## monoclinic InSbTe₃ (P2₁/m)
r2SCAN+rVV10 results
K_0: 30 GPa

## tetragonal RbK₂Mn₂F₇ (I4/mmm)
r2SCAN+U results
K_0: 55 GPa

## rhombohedral Zr₂Fe₃Co (R-3m)
r2SCAN meta-GGA results
K_0: 140 GPa

## kappa-phase Hf₉W₄Co
r2SCAN meta-GGA results
K_0: 154 GPa